Simulation summary

formula  symmetry  system  functional  remark  surface energy σ [J/m^2]
Al4HfZr2C6  R-3m  (10-11) surface, 8.6 Å film  PET-OMAD-S (machine-learned potential)  -  2.69
rubidium ruthenium iodide (Rb2RuI6)  Fm-3m  (111) surface plane, d_slab = 12.7 Å  PBEsol  -  0.08
intermetallic Y3PtPd2In3(10-10) slab  P-62m  d_slab = 19.7 Å  GAM  doubtful: it includes the strain energy of another functional's geometry  1.24
SrIrCuZn  R3m  (11-20) surface, 8.6 Å film  PET-MAD-S 1.6 (machine-learned potential)  -  1.21